First-principles data

1. bismuth oxide (Iba2): HSE06 magnetic moment 0.0 Bohr magnetons per atom
2. WNbTi2C4 (P6_3/mmc): r2SCAN magnetic moment 0.0 Bohr magnetons per atom